With transition-state theory on HSE06-D3(BJ)//r²SCAN+rVV10, we obtain for the reaction O-H* + O-V(NMe2)3* → (O)2V(NMe2)2* + HNMe2 (later ligand exchange; following O-H* + V(NMe2)4 → O-V(NMe2)3* + HNMe2; the grafted V is bonded to one O of the surface) on a-SiO2 surface, OH coverage 4.1 nm⁻² (1.45 nm² cell) (remark: r2SCAN+rVV10 missed its lab check on barriers; a higher saddle may lie on the way; one patch of a glass that a learned potential made; the products lie above the transition state) a log10 of k in 1/s for the activated step at a temperature of 100 °C of 4.6, a log10 of k in 1/s for the activated step at a temperature of 200 °C of 6.3, a log10 of k in 1/s for the activated step at a temperature of 300 °C of 7.3 and a log10 of k in 1/s for the activated step at a temperature of 400 °C of 8.1.
Calculations on the reaction AlCl3(g) → AlCl2* + Cl* (dissociative adsorption; the two halves go to the two atoms of one dimer) at whichever two nearby dimer atoms give the lowest path (bare Ge and bare Ge) on clean Ge(001)-2×1 (2.56 nm² cell) with transition-state theory on RPBE//r²SCAN+rVV10 (remark: r2SCAN+rVV10 missed its lab check on barriers; the saddle may be that of another motion) yield a common logarithm of the rate constant in s⁻¹ for the adsorbed reactant to cross the barrier at 300 °C of 8.9, a common logarithm of the rate constant in s⁻¹ for the adsorbed reactant to cross the barrier at 400 °C of 9.5 and a common logarithm of the rate constant in s⁻¹ for the adsorbed reactant to cross the barrier at 500 °C of 9.9.
With transition-state theory on ωB97M-V//r²SCAN+rVV10 with a CCSD(T) cluster correction, we obtain for the reaction N-H* + SiHCl3 → N-SiHCl2* + HCl (first ligand exchange) on β-Si3N4(0001) with 6.0 NH2 and 6.0 NH per nm² (1.50 nm² cell) (remark: r2SCAN+rVV10 missed its lab check on barriers; a lower path may exist) a common logarithm of the rate constant in s⁻¹ for the adsorbed reactant to cross the barrier at 300 °C of 7.5 and a common logarithm of the rate constant in s⁻¹ for the adsorbed reactant to cross the barrier at 400 °C of 8.1.
Calculations on the reaction Ga(CH3)2* + H* → GaCH3* + CH4(g) (elimination from an adsorbed fragment; the group's CH3 leaves with the other site's H) at neighbouring atoms of two dimers in one row (Ge-Ga(CH3)2 and Ge-H) on silicon (001)-2x1 passivated with hydrogen except at the sites involved (2.36 nm² cell) with transition-state theory on r²SCAN+rVV10 (remark: not checked against measurements) yield a decimal log of the per-second rate constant for surmounting the reaction barrier at 400 °C of 0.9, a decimal log of the per-second rate constant for surmounting the reaction barrier at 600 °C of 3.6, a decimal log of the per-second rate constant for surmounting the reaction barrier at 800 °C of 5.2 and a decimal log of the per-second rate constant for surmounting the reaction barrier at 1000 °C of 6.4.
Calculations on the reaction Si-H* + V(NMe2)4 → Si-V(NMe2)3* + HNMe2 (ligand exchange on a hydrogen-ended surface) on Si(100)-(2×1):H, one H per surface dimer atom (1.18 nm² cell) with transition-state theory on r²SCAN+rVV10 (remark: not checked against measurements; a lower path may exist) yield a common logarithm of the rate constant in s⁻¹ for the adsorbed reactant to cross the barrier at 100 °C of 2.5, a common logarithm of the rate constant in s⁻¹ for the adsorbed reactant to cross the barrier at 200 °C of 4.6, a common logarithm of the rate constant in s⁻¹ for the adsorbed reactant to cross the barrier at 300 °C of 6.0 and a common logarithm of the rate constant in s⁻¹ for the adsorbed reactant to cross the barrier at 400 °C of 7.0.
Calculations on the reaction O-H* + ZnMe2 → O-ZnMe* + CH4 (first ligand exchange) on hydroxylated α-Al2O3(0001), with 15.3 bridging OH per nm² (1.37 nm² cell) with transition-state theory on HSE06-D3(BJ)//r²SCAN+rVV10 (remark: r2SCAN+rVV10 missed its lab check on barriers) yield a lg(k/s⁻¹) for passage over the barrier from the adsorbed state at 300 °C of 6.7 and a lg(k/s⁻¹) for passage over the barrier from the adsorbed state at 400 °C of 7.7.